LDA gives monoclinic ordered In0.125Al0.875N in Cm, monoclinic a calculated widest gap near the Fermi level of 3.318 eV and a calculated gap between filled and empty levels of 3.318 eV.